| crystal | space group | theory | ħω_p (intraband, unscreened) [eV] | minimum unscreened ħω_p over polarizations [eV] | energy of the lowest plasmon mode [eV] | −ε′/ε″ (633 nm) | solar energy absorption of an opaque layer [%] | T_vis of a 10 nm film [%] |
|---|---|---|---|---|---|---|---|---|
| intermetallic Ca4AgIn3 | P4/mmm | r2SCAN | 5.62 | 5.05 | 10.57 | 0.98 | 31 | 44 |